Calculated properties

## orthorhombic RhCuGa6 (space group No. 65)
DFT-r2SCAN results
real part of the dielectric function at 633 nm: -11
imaginary part of the dielectric function at 633 nm: 19